{"compound": "beta-V3S", "method": "r2SCAN", "sum of the elastic compliance constants s11 and s12 at 0 K [1/TPa]": 3.00, "S13 at 0 K [1/TPa]": -1.30, "S33 at 0 K [1/TPa]": 4.00}
{"compound": "monoclinic hafnium oxide", "system": "conduction electrons", "method": "r2SCAN+SOC", "peak τ-scaled power factor σS²/τ at 300 K [×10¹⁰ W/(m K² s)]": 7.2, "peak τ-scaled power factor σS²/τ at 600 K [×10¹⁰ W/(m K² s)]": 21, "peak τ-scaled power factor σS²/τ at 900 K [×10¹⁰ W/(m K² s)]": 35}
{"compound": "Ca2 Cu1 F8 Sr1", "space_group": "P-1, triclinic", "method": "r2SCAN", "constant-volume specific heat capacity at 298 K [kJ/(kg K)]": 0.683}
{"compound": "pyrite-type zinc disulfide", "system": "conduction electrons", "method": "r2SCAN+SOC", "Seebeck coefficient S at T = 300 K and doping concentration 1e+18 cm⁻³ [μV K⁻¹]": -599, "Seebeck coefficient S at T = 300 K and doping concentration 1e+19 cm⁻³ [μV K⁻¹]": -402, "Seebeck coefficient S at T = 300 K and doping concentration 1e+20 cm⁻³ [μV K⁻¹]": -212, "Seebeck coefficient S at T = 300 K and doping concentration 1e+21 cm⁻³ [μV K⁻¹]": -74}